{"formula": "pristine (10-10) surface of wurtzite ZnO", "case": "ordered monolayer of the sulfonic acid C4H10O3S (R-SO3H → RSO3* + H*, R = butyl, H* on a surface anion), 2.39 × 10¹⁴ molecules/cm², 2 per cell", "xc": "BEEF-vdW on rev-vdW-DF2 geometries", "remark": "not checked against measurements", "reaction energy per molecule relative to the uncoated surface and gas-phase molecules (negative = favorable) [eV]": -2.78}
{"formula": "hydroxylated monoclinic ZrO2(-111) with 4.5 bridging OH per nm²", "case": "ordered monolayer of the silanetriol C8H20O3Si (O-H* + R-Si(OH)3 → O-Si(OH)2R* + H2O, R = octyl), 4.51 × 10¹⁴ molecules/cm², 2 per cell", "xc": "BEEF-vdW on rev-vdW-DF2 geometries", "remark": "not checked against measurements; the silanes aren't cross-linked; includes a rearrangement of the surface", "reaction energy per molecule relative to the uncoated surface and gas-phase molecules (negative = favorable) [eV]": -1.03}
{"formula": "clean α-Al2O3(1-102) surface", "case": "ordered monolayer of the thiol C12H26S (R-SH → RS* + H*, R = dodecyl, H* on a surface anion), 2.74 × 10¹⁴ molecules/cm², 2 per cell", "xc": "r2SCAN+rVV10 on rev-vdW-DF2 geometries", "remark": "not checked against measurements", "reaction energy per molecule relative to the uncoated surface and gas-phase molecules (negative = favorable) [eV]": -2.31}
{"formula": "bare tetragonal SrTiO3(001), TiO2-ended", "case": "ordered monolayer of the thiol C18H38S (R-SH → RS* + H*, R = octadecyl, H* on a surface anion), 3.3 molecules per nm², 1 per cell", "xc": "optB88-vdW on rev-vdW-DF2 geometries", "remark": "not checked against measurements", "reaction energy per molecule relative to the uncoated surface and gas-phase molecules (negative = favorable) [eV]": -3.19}
{"formula": "(111) face of bare iridium", "case": "ordered monolayer of the sulfonic acid C4H10O3S (R-SO3H → RSO3* + ½ H2, R = butyl), 3.93 × 10¹⁴ molecules/cm², 1 per cell", "xc": "BEEF-vdW on rev-vdW-DF2 geometries", "remark": "not checked against measurements; a thicker slab probably binds a little more strongly", "reaction energy per molecule relative to the uncoated surface and gas-phase molecules (negative = favorable) [eV]": -0.74}
{"formula": "(111) face of bare aluminum", "case": "ordered monolayer of the alkyne C12H5F17 (R-C≡CH → RCC* + ½ H2, R = 1H,1H,2H,2H-perfluorodecyl), 3.63 × 10¹⁴ molecules/cm², 1 per cell", "xc": "rev-vdW-DF2", "remark": "not checked against measurements; a thicker slab binds a little more weakly", "reaction energy per molecule relative to the uncoated surface and gas-phase molecules (negative = favorable) [eV]": -1.10, "area-normalised energy of reaction between the uncoated substrate and the vapour (negative when exothermic) [eV/nm²]": -4.0}
{"formula": "bare RuAl(110)", "case": "ordered monolayer of the carboxylic acid C12H22O2 (R-COOH → RCOO* + ½ H2, R = undec-10-enyl), 3.99 molecules per nm², 1 per cell", "xc": "BEEF-vdW on rev-vdW-DF2 geometries", "remark": "not checked against measurements; r2SCAN+rVV10's magnetism here may be an artefact", "reaction energy per molecule relative to the uncoated surface and gas-phase molecules (negative = favorable) [eV]": -1.83, "φ (uncoated substrate) [eV]": 4.90}
{"formula": "unfunctionalized RuO2(110)", "case": "ordered monolayer of the carboxylic acid C5H10O2 (R-COOH → RCOO* + H*, R = butyl, H* on a surface anion), 5.1 × 10¹⁴ molecules/cm², 2 per cell", "xc": "r2SCAN+rVV10 on rev-vdW-DF2 geometries", "remark": "not checked against measurements; r2SCAN+rVV10's magnetism here may be an artefact; not every molecule is bonded to the surface; protons moved, so the layer isn't quite the equation's product; without spin, though the layer may be magnetic", "reaction energy per molecule relative to the uncoated surface and gas-phase molecules (negative = favorable) [eV]": -2.19}
{"formula": "bare TiN(100)", "case": "ordered monolayer of the sulfonic acid C10H5F17O3S (R-SO3H → RSO3* + ½ H2, R = 1H,1H,2H,2H-perfluorodecyl), 3.74 molecules per nm², 2 per cell", "xc": "rev-vdW-DF2", "remark": "not checked against measurements", "reaction energy per molecule relative to the uncoated surface and gas-phase molecules (negative = favorable) [eV]": -3.36, "area-normalised energy of reaction between the uncoated substrate and the vapour (negative when exothermic) [eV/nm²]": -12.6, "φ (uncoated substrate) [eV]": 3.18}
{"formula": "bare (101) surface of anatase TiO2", "case": "ordered monolayer of the phosphonic acid C7H9O3P (R-PO(OH)2 → RPO3H* + H*, R = benzyl, H* on a surface anion), 2.58 × 10¹⁴ molecules/cm², 1 per cell", "xc": "optB88-vdW on rev-vdW-DF2 geometries", "remark": "not checked against measurements; protons moved, so the layer isn't quite the equation's product", "reaction energy per molecule relative to the uncoated surface and gas-phase molecules (negative = favorable) [eV]": -2.88}
{"formula": "bare Ni(111)", "case": "ordered monolayer of the thiol C11H22S (R-SH → RS* + ½ H2, R = undec-10-enyl), 3.85 molecules per nm², 1 per cell", "xc": "rev-vdW-DF2", "remark": "not checked against measurements", "reaction energy per molecule relative to the uncoated surface and gas-phase molecules (negative = favorable) [eV]": -2.47, "area-normalised energy of reaction between the uncoated substrate and the vapour (negative when exothermic) [eV/nm²]": -9.5, "φ (uncoated substrate) [eV]": 5.37}
{"formula": "(110) face of bare tantalum", "case": "ordered monolayer of the amine C18H39N (R-NH2 → RNH2*, R = octadecyl), 4.35 × 10¹⁴ molecules/cm², 1 per cell", "xc": "optB88-vdW on rev-vdW-DF2 geometries", "remark": "not checked against measurements", "reaction energy per molecule relative to the uncoated surface and gas-phase molecules (negative = favorable) [eV]": -2.95}
{"formula": "clean h-La2O3(0001) surface", "case": "ordered monolayer of the phosphonic acid C6H7O3P (R-PO(OH)2 → RPO3H* + H*, R = phenyl, H* on a surface anion), 4.99 × 10¹⁴ molecules/cm², 2 per cell", "xc": "BEEF-vdW on rev-vdW-DF2 geometries", "remark": "not checked against measurements; protons moved, so the layer isn't quite the equation's product; includes a rearrangement of the surface", "reaction energy per molecule relative to the uncoated surface and gas-phase molecules (negative = favorable) [eV]": -2.05}
{"formula": "(111) face of bare silver", "case": "ordered monolayer of the alkyne C20H38 (R-C≡CH → RCC* + ½ H2, R = octadecyl), 3.97 × 10¹⁴ molecules/cm², 2 per cell", "xc": "optB88-vdW on rev-vdW-DF2 geometries", "remark": "not checked against measurements", "reaction energy per molecule relative to the uncoated surface and gas-phase molecules (negative = favorable) [eV]": -2.12}
{"formula": "(111) face of bare rhodium", "case": "ordered monolayer of the phosphonic acid C11H23O3P (R-PO(OH)2 → RPO3H* + ½ H2, R = undec-10-enyl), 3.22 × 10¹⁴ molecules/cm², 1 per cell", "xc": "rev-vdW-DF2", "remark": "not checked against measurements", "reaction energy per molecule relative to the uncoated surface and gas-phase molecules (negative = favorable) [eV]": -2.28, "area-normalised energy of reaction between the uncoated substrate and the vapour (negative when exothermic) [eV/nm²]": -7.3, "φ (uncoated substrate) [eV]": 5.46}
{"formula": "bare Cu(100)", "case": "ordered monolayer of the thiol C11H25NS (R-SH → RS* + ½ H2, R = 11-aminoundecyl), 4.51 molecules per nm², 2 per cell", "xc": "r2SCAN+rVV10 on rev-vdW-DF2 geometries", "remark": "not checked against measurements; without the metal adatoms that real thiolates bind", "reaction energy per molecule relative to the uncoated surface and gas-phase molecules (negative = favorable) [eV]": -2.68}
{"formula": "uncovered β-Mo2N (001) surface", "case": "ordered monolayer of the phosphonic acid C18H39O3P (R-PO(OH)2 → RPO3H* + ½ H2, R = octadecyl), 3.69 × 10¹⁴ molecules/cm², 2 per cell", "xc": "r2SCAN+rVV10 on rev-vdW-DF2 geometries", "remark": "not checked against measurements; r2SCAN+rVV10's magnetism here may be an artefact; the uncoated surface has a lower, rebuilt form; protons moved, so the layer isn't quite the equation's product", "reaction energy per molecule relative to the uncoated surface and gas-phase molecules (negative = favorable) [eV]": -4.84}
{"formula": "(0001) face of bare rhenium", "case": "ordered monolayer of the thiol C4H10S (R-SH → RS* + ½ H2, R = butyl), 3.81 × 10¹⁴ molecules/cm², 1 per cell", "xc": "rev-vdW-DF2", "remark": "not checked against measurements", "reaction energy per molecule relative to the uncoated surface and gas-phase molecules (negative = favorable) [eV]": -2.29, "area-normalised energy of reaction between the uncoated substrate and the vapour (negative when exothermic) [eV/nm²]": -8.7, "φ (uncoated substrate) [eV]": 5.29}